Computed values

surface-hydroxylated (0001) α-Al2O3 (areal density of bridging OH = 15.3 nm⁻²), surface O atom (bonded to H and 2 Al, and to Sn of the adsorbate; donating 2 H bonds to O; 0.1 Å above the adsorbate-free surface's top heavy atom) beside intact adsorbed Sn(OMe)4, areal coverage of 0.73 per square nanometer by r2SCAN+rVV10 => r(O-H) 0.99 Å, O-Al bond length (min) 1.93 Å, longest O–Al bond length 2.23 Å, O–Sn bond length to the adsorbate 2.08 Å, minimum hydrogen–acceptor distance in hydrogen bonds donated to oxygen 1.93 Å
amorphous InGaZnO4 generated with a cooling rate of 270 K/ps, Zn atom (bonded to 4 O; 3.41 Å from the defect) at interstitial H (charge +1; as a hydroxyl; nearest metals Ga at 2.4 Å, Zn at 2.5 Å, Zn at 2.6 Å, In at 2.9 Å and Zn at 2.9 Å) by DFT-r2SCAN (remark: not checked against measurements; a learned potential made the glass; includes a lasting rearrangement of the glass; without the cell's charged background, about 0.2 eV higher per unit of positive charge; with the core hole its sign may differ) => initial-state zinc 1s core-electron binding energy minus its mean value in the film without defects 0.07 eV, initial-state Zn 1s core-level binding energy shift relative to the same atom in the defect-free structure 0.03 eV
H elimination from cyclo[CH2CHCHCHCHCH]* to give C6H6* and H* on the (211) facet of Ir by rev-vdW-DF2 => C-H bond length in the transition state (breaking bond) 1.59 Å, ν_imag of the transition state (magnitude, slab frozen) 807 cm^-1, net adsorbate charge at the transition state from Bader analysis 0.02 e, ZPE(TS) − ZPE(reactant state) -0.16 eV
[HfCl(OH)5]²⁻ + H⁺ + Cl⁻ ⇌ [HfCl2(OH)4]²⁻ + H2O in water by ωB97M-V/C-PCM//B3LYP-D4 with no outer waters and a literature proton hydration energy (remark: not checked against measurements, and ωB97M-V/SMD's mean absolute error on binding constants is 8.1 log units) => log_10 K (25 °C) 10.4